Q: What does r2SCAN on HSE06 geometries give for the As-F pair (As(Si)–F(i)) in low quartz (SiO2) (q = -1, S = 1/2, approximately C1 symmetry) (remark: this charge is never the stable one)?
A: The net unpaired spin on all arsenic atoms combined is 0.42 electrons, the net unpaired spin on all fluorine atoms combined is 0.09 electrons, the net unpaired spin on all oxygen atoms combined is 0.48 electrons and the net unpaired spin on all silicon atoms combined is 0.01 electrons.

Q: What does PBEsol on HSE06 geometries give for the As self-interstitial (As(i)) in zincblende GaAs [F-43m] (charge state 0, total spin 1/2, point group approx. Cs)?
A: The net unpaired spin on all arsenic atoms combined is 0.79 electrons and the net unpaired spin on all gallium atoms combined is 0.21 electrons.